Simulation summary

In2Ga3BSb6 (space group Pmm2) by r2SCAN => average volume per atom 29 Å^3/atom
Pb2Au2LiNaTe4 (space group No. 3), -3% uniaxial strain along [100], other dimensions held by r2SCAN (remark: without LO-TO splitting) => ω_max(Γ) 230 cm⁻¹
SnCd2SiSb4 (space group No. 121) by HSE06 => average volume per atom 32 Å^3/atom
Al4NPAs2 (space group No. 111), +1% biaxial strain in the (001) plane by PET-MAD-S 1.6 (machine-learned potential) => strain-induced change in total energy 1.710 meV atom⁻¹, ⟨σ∥⟩ (tension positive) 1.461 GPa